{"formula": "TaReS2Te2 (110) surface", "sg": "Imm2", "case": "15.3 Å film", "xc": "PBEsol", "work function [eV]": 4.7}